Al2S3 (Fddd) by DFT-r2SCAN -> mean atomic volume 18 Å3/atom
CaRuB4 (Pbam) by DFT-r2SCAN -> mean atomic volume 10 Å3/atom